We ran LDA on a neutral V_I center (site 3 of 6) in AuCu₂I₃ [P3m1, No. 156] (36-atom cell, from the pure elements) (remark: doubtful: it includes the strain energy of another functional's geometry) and found that its E_f is 3.57 eV.
We ran PBE on a neutral V_F center (next to 4 Cs and 2 Rb) in Cs₃RbF₄ [Pm3̄m, No. 221] (32-atom cell, from the pure elements) and found that its E_f is 6.60 eV.